Computed values

Crystal, Space group, System, Method, Remark, Isotropic ⁹¹Zr hyperfine coupling a [MHz]
monoclinic ZrO2, "P21/c, #14", "(Ga(Zr)–N(O)) defect complex, charge -1, spin 1/2, on the O site with 3 Zr at a mean 2.09 Å, about C1 symmetry, nucleus: Zr with 6 O at 2.05 to 2.30 Å and 1 N at 2.21 Å, 2.21 Å from the atom with the most spin", DD-PBE0 on HSE06 geometries, this charge is never the stable one; the isotropic part is numerically unsure by about 3 MHz; the isotropic part lacks core polarization, 13.2
HfZrO4, Pc, "Sc on Hf's site next to Sr on Hf's site, polar orthorhombic phase, Hf and Zr in alternate (001) planes, charge 0, spin 1/2, about C1 symmetry, nucleus: Zr with 7 O at 2.02 to 2.32 Å, 2.12 Å from the atom with the most spin", r2SCAN on HSE06 geometries, "a lower, rearranged state exists; the isotropic part is numerically unsure by about 3 MHz; the isotropic part lacks core polarization; in a test radical the isotropic part was over 25% off the all-electron value", 12.3